When Te on Si's site near the interface of pseudomorphic Si0.75Ge0.25 on Si(001) (Si side of interface 1, 2.0 Å in, site bound to 4 Si) is calculated with r²SCAN (remark: one site in one model; shallow levels aren't counted), the stable charge with the Fermi level at the VBM of Si0.75Ge0.25 is 2 e and the stable charge with the Fermi level at the CBM of Si0.75Ge0.25 is 0.00 e.
We ran TASK on Pt on Si's site with added H near the interface of SiO2 on Si0.75Ge0.25(001) strained to Si (z = 3.4 Å into Si0.75Ge0.25, with z = 0 at interface 1) (remark: one site in one model; shallow levels aren't counted) and found that its stable charge with the Fermi level at the VBM of Si0.75Ge0.25 is 0.00 e and its stable charge with the Fermi level at the CBM of Si0.75Ge0.25 is -1 e.
When Ti on Si's site near the interface of HfO2/SiO2 on Si0.75Ge0.25(001) strained to Si (3.2 Å into the Si0.75Ge0.25 from interface 1, the upper (001) face of Si0.75Ge0.25 against SiO2) is calculated with HISS (remark: one site in one model; shallow levels aren't counted), the stable charge with the Fermi level at the VBM of Si0.75Ge0.25 is 0.00 e and the stable charge with the Fermi level at the CBM of Si0.75Ge0.25 is -1 e.